| Crystal | Space group | System | Functional | Remark | Result |
|---|---|---|---|---|---|
| InAl2 | P-3m1 | - | r2SCAN | - | near-Fermi-level density of states (DOS, window half-width ≈ 0.4 eV) 0.393 states/eV per atom |
| PtPd4Cu3 | Pmma | neutral Pt-on-Cu antisite (site 1 of 3), 32-atom cell | HSE06 | - | near-Fermi-level density of states (DOS, window half-width ≈ 0.4 eV) 0.515 states/eV per atom |
| TiRh3 | Pm-3m | Zr substituting for Ti, 25% Zr | HISS | - | near-Fermi-level density of states (DOS, window half-width ≈ 0.4 eV) 0.519 states/eV per atom |
| Co3Ni4Al7 | Pm | neutral C interstitial, 28-atom cell | PBEsol | - | near-Fermi-level density of states (DOS, window half-width ≈ 0.4 eV) 0.489 states/eV per atom |
| Ga1 Mg1 Pd4 Zn2 | P4/mmm, #123 | neutral V_Zn (next to 4 Ga and 8 Pd), 32-atom supercell | vdW-DF-cx | - | near-Fermi-level density of states (DOS, window half-width ≈ 0.4 eV) 0.287 states/eV per atom |
| As4 Cu3 La2 Pd1 | P-4m2, #115 | neutral Cu_La, 30-atom supercell | r2SCAN | - | near-Fermi-level density of states (DOS, window half-width ≈ 0.4 eV) 0.347 states/eV per atom |
| La3 Sn3 Y2 | P6_3/mcm, #193 | neutral V_Sn, 32-atom supercell | PBEsol | - | near-Fermi-level density of states (DOS, window half-width ≈ 0.4 eV) 1.128 states/eV per atom |
| Ag1 S4 Zr2 | Fd-3m, #227 | - | GFN1-xTB (tight binding) | - | near-Fermi-level density of states (DOS, window half-width ≈ 0.4 eV) 1.818 states/eV per atom |
| Ag9 Au3 Mg2 Pd2 | Amm2, #38 | - | PBEsol | - | near-Fermi-level density of states (DOS, window half-width ≈ 0.4 eV) 0.327 states/eV per atom; energy relative to the composition-weighted average of MgPdAu6 and MgPdAg6 in their I4/mmm forms -2.062 meV atom⁻¹ |
| Pt7Ag | Fm-3m | neutral H interstitial, 32-atom cell | LDA | - | near-Fermi-level density of states (DOS, window half-width ≈ 0.4 eV) 1.139 states/eV per atom |
| Al1 Cu2 Ni1 | Cm, #8 | neutral Cu_Ni, 36-atom supercell | LDA | - | near-Fermi-level density of states (DOS, window half-width ≈ 0.4 eV) 0.460 states/eV per atom |
| Cu1 S2 Se3 Y6 | C2/m, #12 | N_S, 1/8 substitution | SG4 | - | near-Fermi-level density of states (DOS, window half-width ≈ 0.4 eV) 0.434 states/eV per atom |
| Ti6ZnSn | Pm-3 | neutral H interstitial, 32-atom cell | OFR2 | - | near-Fermi-level density of states (DOS, window half-width ≈ 0.4 eV) 1.305 states/eV per atom |
| Nb2 Pd9 Zn1 | P4/mmm, #123 | neutral V_Pd (site 2 of 4), 24-atom supercell | r²SCAN+D3(BJ) | doubtful: the average over energy may be far from the value at the Fermi level itself, and can even change the other way | near-Fermi-level density of states (DOS, window half-width ≈ 0.4 eV) 0.469 states/eV per atom |
| In3 Mg1 Pd3 | R-3m, #166 | Ga_In, 1/12 substitution | r2SCAN | - | near-Fermi-level density of states (DOS, window half-width ≈ 0.4 eV) 0.380 states/eV per atom |
| Hf4C2SO | C2/m | - | OFR2 | - | near-Fermi-level density of states (DOS, window half-width ≈ 0.4 eV) 0.261 states/eV per atom |
| LiTcF6 | Fm-3m | neutral Li-on-Tc antisite, 32-atom cell | r²SCAN+D3(BJ)-ATM | doubtful: the average over energy may be far from the value at the Fermi level itself, and can even change the other way | near-Fermi-level density of states (DOS, window half-width ≈ 0.4 eV) 1.162 states/eV per atom |
| Ag2 Bi1 Sn1 Te4 | P2/m, #10 | Sb_Bi, 1/4 substitution | r²SCAN+SOC | - | near-Fermi-level density of states (DOS, window half-width ≈ 0.4 eV) 0.301 states/eV per atom |
| Al3 Co1 Ti2 | P6_3/mmc, #194 | Ru_Co, 16.7% Ru doping | PBEsol | - | near-Fermi-level density of states (DOS, window half-width ≈ 0.4 eV) 0.977 states/eV per atom; spin polarization near the Fermi level 2.61 %; cell spin magnetic moment 8.492 μ_B; largest single-site spin moment (m_max) 0.475 μ_B |
| Au2 In1 Zr3 | P4/mmm, #123 | - | WC | - | near-Fermi-level density of states (DOS, window half-width ≈ 0.4 eV) 0.908 states/eV per atom |
| Ni7 Sn1 | P-6m2, #187 | neutral V_Ni (site 3 of 3), 24-atom supercell | PBEsol | - | near-Fermi-level density of states (DOS, window half-width ≈ 0.4 eV) 1.436 states/eV per atom; spin polarization near the Fermi level -36.44 %; cell spin magnetic moment 6.691 μ_B; largest single-site spin moment (m_max) 0.580 μ_B |
| Zr5Ti5Ge6 | Amm2 | neutral Ti vacancy (5-fold site), 32-atom cell | r2SCAN | - | near-Fermi-level density of states (DOS, window half-width ≈ 0.4 eV) 0.584 states/eV per atom |
| C5 Si1 Ta5 Ti1 | Cm, #8 | - | r2SCAN | - | near-Fermi-level density of states (DOS, window half-width ≈ 0.4 eV) 0.318 states/eV per atom |
| Ge7 Nb2 Si1 Ti2 | C2, #5 | neutral Ge_Nb (next to 9 Ge and 1 Si), 24-atom supercell | vdW-DF3-opt1 | - | near-Fermi-level density of states (DOS, window half-width ≈ 0.4 eV) 0.393 states/eV per atom |